Computed values

Calculations on a defect pair of a boron-for-carbon substitution and a chlorine-for-carbon substitution in 4H-CSi (4H polytype, charge +1, spin 1/2, on the hexagonal site of C and the quasi-cubic site of C, about Cs symmetry, nucleus: C with 4 Si at 1.88 Å, 4.36 Å from the atom with the most spin) with DD-PBE0 on HSE06 geometries yield a ¹³C isotropic hyperfine parameter a_iso of 19.9 MHz, an axial component b of the carbon-13 hyperfine tensor (A∥ = a + 2b) of 1.74 MHz and a Voronoi spin population of the atom of 0.018 electrons. With PBEsol on HSE06 geometries, we obtain for a defect pair of a magnesium substitutional and a tin substitutional in C (space group #227) (charge +2, spin 1, about C3v symmetry, nucleus: C with 4 C at 1.53 to 1.55 Å, 2.37 Å from the atom with the most spin, mean of 3 alike) (remark: probably depends on the cell's size) a ¹³C isotropic hyperfine parameter a_iso of 3.90 MHz, an axial component b of the carbon-13 hyperfine tensor (A∥ = a + 2b) of 1.42 MHz and a Voronoi spin population of the atom of 0.020 electrons.